With r2SCAN, we obtain for ScNbSb in I4/mmm, tetragonal a bare intraband plasma frequency ħω_p of 3.48 eV, a smallest principal value of unscreened ħω_p of 3.25 eV, a lowest plasmon frequency of 17.45 eV, a −Re(ε)/Im(ε) at a wavelength of 633 nm of 0.12, a solar absorptance at zero transmittance of 46 % and a VLT (10 nm film) of 29 %.